Task: estimate the r2SCAN result for Ga$_{7}$InY$_{12}$ (I4/mcm).
Answer: electrons per atom (filled shells, Y 4d) 1.9, band centre from the Fermi level (filled shells, Y 4d) -1.54 eV, electrons per atom (filled shells, In 5s) 1.2, band centre from the Fermi level (filled shells, In 5s) -5.51 eV, electrons per atom (filled shells, In 5p) 2.5 and band centre from the Fermi level (filled shells, In 5p) -1.46 eV

Task: estimate the r2SCAN result for Hf4ON (P21/c).
Answer: electrons per atom (filled shells, Hf 5d) 2.8, band centre from the Fermi level (filled shells, Hf 5d) -2.23 eV, electrons per atom (filled shells, O 2p) 4.8, band centre from the Fermi level (filled shells, O 2p) -7.37 eV, electrons per atom (filled shells, N 2p) 4.1 and band centre from the Fermi level (filled shells, N 2p) -5.27 eV

Q: What does r2SCAN give for Ta4V2Ga3C3 (C2/c)?
A: The electrons per atom (filled shells, Ga 4p) is 2.3, the band centre from the Fermi level (filled shells, Ga 4p) is -3.53 eV, the electrons per atom (filled shells, C 2p) is 3.3 and the band centre from the Fermi level (filled shells, C 2p) is -5.10 eV.

Q: What does r2SCAN+rVV10 give for Sr$_{3}$Te$_{4}$Y (Cmmm)?
A: The electrons per atom (filled shells, Y 4d) is 2.1, the electrons per atom (filled shells, Te 5s) is 1.8, the band centre from the Fermi level (filled shells, Te 5s) is -12.30 eV, the electrons per atom (filled shells, Te 5p) is 5.2 and the band centre from the Fermi level (filled shells, Te 5p) is -3.89 eV.

Task: estimate the r2SCAN+rVV10 result for Rb4SnS4 (P-43n).
Answer: electrons per atom (filled shells, Rb 4p) 6.0, band centre from the valence band top (filled shells, Rb 4p) -9.95 eV, electrons per atom (filled shells, Sn 5s) 1.1, band centre from the valence band top (filled shells, Sn 5s) -7.58 eV, electrons per atom (filled shells, Sn 5p) 2.1 and electrons per atom (filled shells, S 3p) 5.1

Task: estimate the r2SCAN result for B$_{3}$Ir$_{7}$Y$_{2}$ (P6/mmm).
Answer: electrons per atom (filled shells, Y 4d) 2.0, band centre from the Fermi level (filled shells, Y 4d) -3.10 eV, electrons per atom (filled shells, Ir 5d) 7.9, band centre from the Fermi level (filled shells, Ir 5d) -3.56 eV, electrons per atom (filled shells, B 2p) 2.5 and band centre from the Fermi level (filled shells, B 2p) -5.41 eV

Task: estimate the r2SCAN+rVV10 result for GePb$_{3}$Sn$_{2}$Te$_{6}$ (C2/m).
Answer: electrons per atom (filled shells, Pb 6s) 1.9, band centre from the valence band top (filled shells, Pb 6s) -8.11 eV, electrons per atom (filled shells, Pb 6p) 1.8, electrons per atom (filled shells, Sn 5s) 1.9, band centre from the valence band top (filled shells, Sn 5s) -6.21 eV and electrons per atom (filled shells, Sn 5p) 1.9

Q: What does r2SCAN+rVV10 give for Np$_{3}$PaRb$_{4}$S$_{8}$ (R$\bar{3}$m)?
A: The electrons per atom (filled shells, Rb 4p) is 6.0, the band centre from the Fermi level (filled shells, Rb 4p) is -12.61 eV, the electrons per atom (filled shells, Pa 6d) is 2.4, the electrons per atom (filled shells, Pa 5f) is 1.8, the band centre from the Fermi level (filled shells, Pa 5f) is -1.37 eV and the electrons per atom (filled shells, Np 6d) is 2.0.

Task: estimate the r2SCAN result for B$_{4}$C$_{3}$Co$_{4}$Y$_{3}$ (I4/mmm).
Answer: electrons per atom (filled shells, Y 4d) 1.9, band centre from the Fermi level (filled shells, Y 4d) -3.29 eV, electrons per atom (filled shells, Co 3d) 7.8, band centre from the Fermi level (filled shells, Co 3d) -2.08 eV, electrons per atom (filled shells, B 2p) 2.6 and band centre from the Fermi level (filled shells, B 2p) -4.30 eV

Q: What does r2SCAN give for Fe2Co3Ir4 (C2/m)?
A: The electrons per atom (filled shells, Fe 3d) is 6.6, the band centre from the Fermi level (filled shells, Fe 3d) is -3.34 eV, the electrons per atom (filled shells, Co 3d) is 7.7, the band centre from the Fermi level (filled shells, Co 3d) is -2.55 eV, the electrons per atom (filled shells, Ir 5d) is 8.0 and the band centre from the Fermi level (filled shells, Ir 5d) is -3.69 eV.

Q: What does r2SCAN give for Ir$_{4}$La$_{2}$MgP$_{3}$ (P$\bar{4}$m2)?
A: The electrons per atom (filled shells, P 3p) is 3.6 and the band centre from the Fermi level (filled shells, P 3p) is -5.14 eV.

Q: What does r2SCAN+rVV10 give for Br$_{4}$InSnTl (Cmcm)?
A: The electrons per atom (filled shells, Tl 6s) is 2.0, the band centre from the valence band top (filled shells, Tl 6s) is -5.64 eV, the electrons per atom (filled shells, Tl 6p) is 0.7, the electrons per atom (filled shells, In 5s) is 1.9, the band centre from the valence band top (filled shells, In 5s) is -3.89 eV and the electrons per atom (filled shells, In 5p) is 0.7.

Task: estimate the r2SCAN+U result for Cr$_{3}$Li$_{3}$Mn$_{5}$O$_{16}$ (Cm).
Answer: electrons per atom (filled shells, Mn 3d) 4.8, band centre from the valence band top (filled shells, Mn 3d) -4.66 eV, electrons per atom (filled shells, Cr 3d) 4.1, band centre from the valence band top (filled shells, Cr 3d) -2.17 eV, electrons per atom (filled shells, O 2p) 5.0 and band centre from the valence band top (filled shells, O 2p) -3.63 eV

Task: estimate the r2SCAN result for Ge$_{3}$RhV$_{12}$ (Pmmm).
Answer: electrons per atom (filled shells, V 3d) 4.0, band centre from the Fermi level (filled shells, V 3d) -1.63 eV, electrons per atom (filled shells, Rh 4d) 8.1, band centre from the Fermi level (filled shells, Rh 4d) -3.80 eV, electrons per atom (filled shells, Ge 4s) 1.3 and band centre from the Fermi level (filled shells, Ge 4s) -9.74 eV

Q: What does r2SCAN give for Pb3Zr2TiO9 (Cm)?
A: The electrons per atom (filled shells, Ti 3d) is 2.0, the band centre from the valence band top (filled shells, Ti 3d) is -3.18 eV, the electrons per atom (filled shells, O 2p) is 4.9 and the band centre from the valence band top (filled shells, O 2p) is -2.32 eV.

Q: What does r2SCAN give for RuPdZnGa (Pmmm)?
A: The electrons per atom (filled shells, Ga 4s) is 1.1, the band centre from the Fermi level (filled shells, Ga 4s) is -7.26 eV, the electrons per atom (filled shells, Ga 4p) is 2.3 and the band centre from the Fermi level (filled shells, Ga 4p) is -3.94 eV.